Task: estimate the PBEsol result for the band of the C-H stretch of CH bonded to two C and Hf (mixed with the O-H stretch of hydrogen-bonded OH bonded to Si; 11 modes per cell) at the reacting site after the step O-Hf(C5H5)2Cl* + H2O → O-Hf(C5H5)2(OH)* + HCl (earlier: HfCp2Cl2 binds at O-H and loses Cl as HCl) on α-cristobalite SiO2(101) surface with 4.9 single silanol groups per nm² (in-plane cell area of 1.6 nm²) (remark: not checked against measurements; another conformer than in r2SCAN+rVV10; the product may have lower forms).
Answer: per-cell infrared absorption intensity for light polarized normal to the surface 330 km/mol